| crystal | symmetry | case | method | remark | result |
|---|---|---|---|---|---|
| γ-yttrium disilicate | - | Ti dopant on an Y site, 1-in-8 replacement | DFT-r2SCAN | - | total magnetization of the cell 1 μB; largest on-site spin moment 0.792 μB |
| Ag2Cu intermetallic | P4/mmm, No. 123 | neutral Cu vacancy, 24-atom simulation cell, Ag-rich chemical potentials | MACE-MPA-0 (machine-learned potential) | - | formation energy 0.6 eV |
| MoPt intermetallic | P4/mmm, No. 123 | - | DFT-r2SCAN | - | V/N 15 Å³ per atom |
| Ga2In2PAs3 | Pm, No. 6 | neutral P-on-In antisite defect (site 2 of 4), 32-atom simulation cell | DFT-r2SCAN | - | average outward displacement of the defect's nearest neighbors -0.106 angstrom; maximum host-atom displacement 0.200 angstrom |
| Ti4Pt3 intermetallic | R-3, No. 148 | Mo dopant on a Ti site (site 2 of 3), 1-in-16 replacement | DFT-HSE06 | - | DOS within ~0.4 eV of EF 0.596 states/eV per atom |
| Hf2WIrO8 (hafnium tungsten iridium oxide) | Cmm2, No. 35 | neutral W-on-Hf antisite defect (site 1 of 2), 24-atom supercell, referenced to the pure elements | PET-MAD-S 1.6 (machine-learned potential) | - | formation energy 5.8 eV |
| AgCu5 intermetallic | Amm2, No. 38 | - | MACE-MPA-0 (machine-learned potential) | - | V/N 13 Å³ per atom |
| layered perovskite Sr2RuO4 | I4/mmm | (001) surface, 6.3 Å film | vdW-DF-cx | doubtful: it includes the strain energy of another functional's geometry | surface energy γ 0.9 J m⁻² |